Computed values

## amorphous SiO2 with 4.1 OH per nm², reaction O-H* + Ru(cymene)(chd) → O-Ru(chd)(cymene·H)* (Ru(cymene)(chd) = (1,3-cyclohexadiene)(p-cymene)ruthenium) at a full inhibitor layer of (dimethylamino)trimethylsilane (bound by SiMe3(NMe2) + H* → SiC3H9* + C2H7N; 2.8 per nm²), less one molecule per cell,, 1.45 nm² cell, gas at 10 Pa
transition-state theory on optB88-vdW//r2SCAN+rVV10 results
remark: not checked against measurements; one patch of a glass that a learned potential made; the slab has a lower form; with estimated vibrations
lg(k/s⁻¹) for the reaction starting from the adsorbed state, 250 °C: -8.8

## amorphous Si3N4 with 4.3 NH2 and 4.3 NH per nm², reaction [CHO2]* + Ru(EtCp)2 → EtCp* + [CHO2]Ru(EtCp) (Ru(EtCp)2 = bis(ethylcyclopentadienyl)ruthenium) at a full inhibitor layer of HCOOH (bound by HCOOH + NH2* → CHO2* + NH3; 4.3 per nm²), less one molecule per cell,, 1.16 nm² cell, gas at 10 Pa
transition-state theory on optB88-vdW//r2SCAN+rVV10 results
remark: not checked against measurements; a higher saddle may lie on the way; crowded by its periodic images; from a constrained structure, not a true saddle; its edge-sharing tetrahedra may be unusually reactive; one patch of a glass that a learned potential made; the slab has a lower form; with estimated vibrations
lg(k/s⁻¹) for the reaction starting from the adsorbed state, 250 °C: -26.3